Simulation summary

- added sulfur atom in amorphous TiSi, one cell, ground-state site, nearest neighbors Ti at 2.39, 2.41, 2.45, 2.46, 2.46 and 2.48 Å: DFT (r2SCAN) (remark: a most stable site has a host atom moved to another place, and a lower one may have been missed; a learned potential made the glass) Bader atomic charge q(S) -1.50 e, approximate volume change per added S atom 12.0 Å³, Δr<sub>max</sub> over all host atoms (found for Si) 3.50 Å
- an extra S atom in amorphous Ti35Al15N50, in one cell, at the highest saddle of the easiest endless path, with nearby atoms N 1.69, Ti 2.28, Ti 2.31, Ti 2.40 Å away: DFT (r2SCAN) (remark: a learned potential made the glass) Bader atomic charge q(S) -0.37 e, approximate volume change per added S atom 16.7 Å³, Δμ<sub>cell</sub> from adding S -2.05 μ_B, Δr<sub>max</sub> over all host atoms (found for N) 1.36 Å
- adsorbate-free Cu (111) facet, S atom (bonded to H and C, and to Cu of the surface) of intact adsorbed HexSH, coverage 0.67 × 10¹⁴ cm⁻²: r2SCAN on r2SCAN+rVV10 geometries ground-state Bader charge of S 0.01 e, Bader charge of S with the core hole (hole charge included) -0.12 e, screening electrons gained by the adsorbate with the core hole (Bader count, which overstates charge transfer) 0.57
- 2H-molybdenum disulfide [P6<sub>3</sub>/mmc], selenium–rhenium complex (SeS–ReMo), 2H structure, lattice parameters fixed at measured values, net charge -1: DFT (r2SCAN) average Bader charge of 2 S atoms 4.2 Å from the defect center -0.64 e, QTAIM charge of a single S atom 4.8 Å away from the defect centre -0.64 e, QTAIM charge of a single Mo atom 5.3 Å away from the defect centre 1.22 e
- CuAu-I ordered InGaAs2 [P-4m2], S on As's site next to Zn on Ga's site, In and Ga in alternate (001) planes (the real alloy is mostly random), charge 0, atom: S with 1 Ga at 2.45 Å, 1 Zn at 2.58 Å and 2 In at 2.62 Å, part of the defect: DFT (r2SCAN) ground-state Bader charge of S -0.89 e
- added sulfur atom in amorphous Ti<sub>42</sub>Si<sub>8</sub>N<sub>50</sub>, in one cell, at the most stable site, with nearby atoms Si 2.19, Ti 2.31, Ti 2.56 Å away: DFT (r2SCAN) (remark: a most stable site has a host atom moved to another place, and a lower one may have been missed; a learned potential made the glass) Bader atomic charge q(S) -1.16 e, approximate volume change per added S atom 4.5 Å³, Δr<sub>max</sub> over all host atoms (found for Si) 3.01 Å
- (101) surface of α-cristobalite SiO<sub>2</sub> with a single-silanol density of 4.9 nm⁻², S atom (in Cl3HSW; bonded to H and W) of the adsorbed product of the step O-WCl4* + H2S → O-WCl3(SH)* + HCl (earlier: WCl5 binds at O-H and loses Cl as HCl), coverage 0.61 × 10¹⁴ cm⁻²: r2SCAN on r2SCAN+rVV10 geometries (remark: the product may have lower forms) ground-state Bader charge of S -0.26 e, Bader charge of S with the core hole (hole charge included) -0.20 e, screening electrons gained by the adsorbate with the core hole (Bader count, which overstates charge transfer) 0.16
- zinc-blende ZnS [F-43m], phosphorus on the sulfur site (PS), q = +3: DFT (r2SCAN) QTAIM charge of a single S atom 4.4 Å away from the defect centre -0.92 e, QTAIM charge of a single S atom 4.5 Å away from the defect centre -0.92 e, QTAIM charge of a single Zn atom 5.7 Å away from the defect centre 0.92 e